Computed values

Crystal  Case  Theory  Remark  Peak cross-section of the O K-edge absorption (1st of 2 peaks) [Mb]  Peak cross-section of the O K-edge absorption (2nd of 2 peaks) [Mb]
a-InGaZnO4 at a low density of 5.24 g/cm³  O atom (neighbours Zn at 1.90 Å (which has 4 O), Zn at 2.02 Å (4 O), In at 2.21 Å (5 O), In at 2.56 Å (6 O)), sample from quench run 7, no defects, structurally rearranged to lower energy, line broadening of 1 eV, absolute energy scale set by the measured peak of ZnO  r²SCAN with half a core hole  not checked against measurements; a learned potential made the glass  1.11  0.96